Simulation summary

* CoFe<sub>4</sub>AlO<sub>8</sub> (P-1, no. 2): r²SCAN+U bipolar splitting 0.00 eV
* Mn<sub>12</sub>F<sub>23</sub> (Cmmm, no. 65): r²SCAN+U+rVV10 bipolar splitting 0.00 eV